Formula & Symmetry & System & Theory & Remark & Result \\
\hline
L12 TaIr3 & Pm-3m, no. 221 & point defect In_Ir, substitution level 1/24 & MS-PBEl & - & density of states within about 0.4 eV of the Fermi level 0.379 states/eV per atom \\
Fe2CoPt3 & Cmmm, no. 65 & - & SevenNet-0 (machine-learned potential) & - & bulk modulus 229 GPa \\
La2NiGaSi2 & Imm2, no. 44 & (100) face, 6.2 Å thick layer & AM05 & - & density of states within about 0.2 eV of the Fermi level 0.857 states/eV per atom \\
NbCo2Te3 & P21/m & - & HSEsol & - & net moment 0.5 μB per atom \\
Ti3MoGa2 & P4/mmm, no. 123 & - & SevenNet-0 (machine-learned potential) & - & energy of formation -0.4 eV per atom \\
Hf6MnSn2 & P-62m, no. 189 & point defect Ga_Sn, substitution level 1/6 & DFT-PBEsol & - & density of states within about 0.4 eV of the Fermi level 0.879 states/eV per atom \\
Cu2SiSe3 & Imm2 & - & vdW-DF3-opt1 & doubtful: it includes the strain energy of another functional's geometry & energy of formation -0.3 eV per atom \\
hexagonal Co3N & - & point defect S_N, substitution level 1/6 & r2SCAN+rVV10 & - & density of states within about 0.4 eV of the Fermi level 0.857 states/eV per atom; spin polarisation near the Fermi level -56.85 %; net spin moment of the cell 21.68 μB; largest spin moment on one atom 1.363 μB \\
FeAl6Si2 & P-62m & - & MACE-MPA-0 (machine-learned potential) & - & lowest optical phonon at the zone centre (negative if imaginary) 130.7 cm⁻¹ \\
HfNbWC3 & P3m1, no. 156 & (11-20) face, 6.3 Å thick layer & vdW-DF2 & - & work function 4.3 eV \\
Mg2CdHgSe4 & I-42m, no. 121 & point defect Bi_Hg, substitution level 1/4 & r2SCAN+rVV10 & - & theoretical widest gap near the Fermi level 1.360 eV; theoretical gap between filled and empty levels 0.000 eV \\
ScZnSn & Pnma & (001) surface, 12.3 Å film & DFT-PBEsol & - & surface energy 1.1 J/m² \\
Sn3GeSi6 & Cm, no. 8 & point defect Bi_Si (site 3 of 6), substitution level 1/18 & DFT (LDA) & doubtful: it includes the strain energy of another functional's geometry & substitution energy 0.6 eV \\
Cs2PdSb2 & C2/c & Pt substituting for Pd, 1 in 6 & LAK & doubtful: it includes the strain energy of another functional's geometry & substitution energy -0.2 eV \\
Ga3Bi & P6_3/mmc, no. 194 & - & DFT (r2SCAN) & doubtful: it relaxed to a cell whose proportions differ from the given one's by over 8% & energy of formation 0.2 eV per atom \\
Sr2Pd3CuZn4 & P-4m2, no. 115 & point defect Al_Zn (site 1 of 3), 25% Al-doped & DFT (LDA) & - & density of states within about 0.4 eV of the Fermi level 0.424 states/eV per atom \\
tavorite-type LiFeSO4F & - & point defect Va_S[0], 32-atom cell, μi = μi(pure element) & r2SCAN+rVV10 & doubtful: it includes the strain energy of another functional's geometry & defect formation energy 5.8 eV \\
Sr2P & R-3m, no. 166 & (11-20) face, 4.5 Å thick layer & DFT-PBEsol & - & work function 2.6 eV \\
Al7P4As3 & Cm & neutral Al vacancy (site 1 of 7), 42-atom cell, from the pure elements & DFT-PBEsol & doubtful & defect formation energy 4.7 eV \\
YCuTe2 & P2/m, no. 10 & point defect Sb_Te (next to 2 Cu), substitution level 1/16 & DFT (r2SCAN) & - & substitution energy 1.4 eV \\
Sc7Rh2Se2 & Imm2, no. 44 & (010) face, 7.0 Å thick layer & vdW-DF3-opt2 & doubtful: it includes the strain energy of another functional's geometry & surface energy 1.9 J/m² \\
Ba3In2O5Se & P4/mmm & P substituting for Se, 1 in 4 & SOGGA & doubtful: differences from other cells or methods may come from unequal k-meshes, smearings or other settings & largest spin moment on one atom 0.301 μB \\
HfZrCoNi & Amm2, no. 38 & (110) face, 6.3 Å thick layer & vdW-DF2 & - & density of states within about 0.2 eV of the Fermi level 0.948 states/eV per atom \\
SnGeO4 & Pmmm, no. 47 & (001) face, 9.8 Å thick layer & PBEsol+D3(BJ) & - & theoretical band gap 1.0 eV \\
keatite (SiO2) & P43212 & Se substituting for O (site 1 of 3), 1 in 24 & DFT (LDA) & doubtful: it includes the strain energy of another functional's geometry & substitution energy 4.8 eV \\
Ag3In & I4/mmm, no. 139 & (100) face, 4.2 Å thick layer & hybrid DFT (HSE06) & doubtful & density of states within about 0.2 eV of the Fermi level 0.252 states/eV per atom \\
La4GaSb & C2/c, no. 15 & point defect La_Sb[0], 24 atoms/cell & optB88-vdW & - & density of states within about 0.4 eV of the Fermi level 1.218 states/eV per atom \\
SrZnBiSb & C2/m, no. 12 & point defect Va_Zn[0], 32-atom cell, μi = μi(pure element) & DFT (LDA) & doubtful: it includes the strain energy of another functional's geometry & defect formation energy 0.4 eV \\
CrPt2Al & P4/mmm, no. 123 & point defect Va_Cr[0], 32-atom cell, μi = μi(pure element) & MS1 & doubtful: it includes the strain energy of another functional's geometry & defect formation energy 1.2 eV \\
Z phase (NbCrN) & - & point defect Va_Nb[0], 24 atoms/cell & r2SCAN+SOC & - & density of states within about 0.4 eV of the Fermi level 0.413 states/eV per atom \\
YZrN2 & R-3m, no. 166 & point defect Nb_Zr, substitution level 1/7 & DFT (r2SCAN) & - & density of states within about 0.4 eV of the Fermi level 0.229 states/eV per atom \\
Mg2Cd2S3Te & Cmmm, no. 65 & point defect Va_S[0] (next to 4 Cd and 2 Mg), 32 atoms/cell & DFT (r2SCAN) & doubtful: the average over energy may be far from the value at the Fermi level itself, and can even change the other way & density of states within about 0.4 eV of the Fermi level 0.031 states/eV per atom \\